TaNbO$_2$N$_2$ (P2$_1$) | r2SCAN | formation energy from the elements -2.09 eV per atom
TbAl2Si2 (P-3m1) | r2SCAN | formation energy from the elements -0.43 eV per atom
Cu$_8$Au(BC$_4$N$_4$)$_7$(CN)$_4$ (P$\bar{4}$2m) | r2SCAN | formation energy from the elements 0.26 eV per atom
Ag$_2$CdGeTe$_3$Se (Cm) | r²SCAN+rVV10 | formation energy from the elements -0.20 eV per atom